Computed values

Formula & Symmetry & Case & Theory & Remark & Result \\
\hline
MnCu3Al4 & P4/mmm & (110) surface, 6.2 Å film & r2SCAN & - & mean distance to the nearest neighbour 2.539 Å; distance between the film's outermost nuclei 4.394 Å; shortest distance between two atoms 2.488 Å \\
TaMo$_3$S$_7$Se & #156 & neutral Se on the S site (site 3 of 7), 48 atoms per supercell, pure elements as reference & HSE06+D3(BJ) & doubtful: it includes the strain energy of another functional's geometry & formation energy 0.55 eV \\